First-principles data

We ran HSE06 on SrCaPb4Sn2Te8 in I4/mmm and found that its energy of mixing from SrPb2SnTe4 and CaPb2SnTe4 in the P4/mmm structure is 0.728 meV/atom.